We ran PBEsol on SrCaCoAl in Cm, no. 8 and found that its density of states N(E) averaged over approximately EF ± 0.4 eV is 0.871 states/eV per atom and its maximum zone-centre phonon frequency ω_max of the modelled cell is 333.6 cm⁻¹.